Simulation summary

Compound & Symmetry & Method & Longitudinal sound speed in the polycrystalline material [km s⁻¹] & Polycrystalline transverse sound velocity [km s⁻¹] & Debye characteristic temperature from elastic data [K] & expt. \\
\hline
zinc-blende CdTe & F-43m & Stillinger-Weber (force field) & 3.435 & 1.843 & 189.2 & longitudinal speed of sound = 3.35 km/s (zincblende), transverse speed of sound = 1.7 km/s (zincblende, 300 K), Debye temperature = 158 K (sphalerite, best fit to thermal property data) \\
Co$_{4}$Al$_{3}$Ga & Im$\bar{3}$m, No. 229 & GGA-PBE & 6.774 & 3.843 & 560.7 & - \\
InGa$_{3}$N$_{2}$As$_{2}$ & Pm, No. 6 & SevenNet-l3i5 (machine-learned potential) & 4.335 & 2.202 & 279.4 & - \\
Si3GeC4 & P-43m & GGA-PBEsol & 10.62 & 6.666 & 991.2 & - \\
NaCl-type calcium telluride & - & LAK & 4.760 & 2.975 & 302.6 & - \\
gallium(III) arsenide & - & PBEsol+D3 & 4.952 & 2.811 & 328.9 & longitudinal speed of sound = 5.2 km/s (cubic), transverse speed of sound = 3.35 km/s (300 K), Debye temperature = 360 K (300 K) \\
silicon & - & PET-OMat-S (machine-learned potential) & 8.531 & 5.116 & 616.5 & longitudinal speed of sound = 8490 m/s (typical value), transverse speed of sound = 5.84 km/s, Debye temperature = 645 K (diamond, 300 K) \\
Al4InGaN6 & Cm & PET-MAD-S 1.6 (machine-learned potential) & 8.582 & 4.938 & 727.2 & - \\
Ga$_{6}$As$_{5}$N & P31m, No. 157 & MACE-MPA-0+D3(BJ) (machine-learned potential) & 4.534 & 2.438 & 295.9 & - \\
AgBr & F-43m & GGA-PBEsol & 2.780 & 0.849 & 93.85 & AgBr (Fm-3m): longitudinal speed of sound = 3.06 km/s (low temperature, LA phonon velocity near zone centre), Debye temperature = 144 K \\
zinc-blende CdS & F-43m & PET-OMat-S (machine-learned potential) & 4.135 & 2.014 & 226.9 & CdS (P63mc): Debye temperature = 219 K; CdS (hexagonal, point group 6mm, P63mc): longitudinal speed of sound = 4500 m/s (single crystal, extensional mode), transverse speed of sound = 1800 m/s (single crystal, shear mode) \\
cubic aluminum nitride & F$\bar{4}$3m, No. 216 & PET-OMat-S+D3(BJ) (machine-learned potential) & 10.61 & 6.234 & 941.4 & AlN (P63mc): longitudinal speed of sound = 10.45 km/s (ceramic, sintered, 1-2% porosity, typical value), Debye temperature = 1150 K (298 K); AlN (wurtzite, P63mc): transverse speed of sound = 6333 m/s, or 6.333 km/s \\
CsSrF3 & Pm-3m & GGA-PBEsol & 4.115 & 2.230 & 267.1 & - \\
Cd$_{2}$MgZnTe$_{4}$ & I$\bar{4}$, No. 82 & GGA-PBE & 3.350 & 1.714 & 176.4 & - \\